| Compound | Method | Remark | r(Al···N) of the scissile bond in the transition structure [Å] | Magnitude of the TS imaginary frequency with the slab atoms held fixed [cm^-1] | net QTAIM charge on the adsorbate in the transition state [e] | ZPVE correction to the forward barrier height [eV] |
|---|---|---|---|---|---|---|
| elementary step Al(N(CH$_{3}$)$_{2}$)3Cl* → Al(N(CH$_{3}$)$_{2}$)2Cl* + N(CH$_{3}$)$_{2}$* over the Al–Ir-terminated (110) surface of IrAl | rev-vdW-DF2 | DFT didn't follow the whole path | 2.00 | 43 | -0.90 | -0.05 |
| the reaction Al(N(CH3)2)2F* → Al(N(CH3)2)F* + N(CH3)2* on Al-terminated RuAl(100) | rev-vdW-DF2 | - | 3.09 | 150 | -0.54 | -0.05 |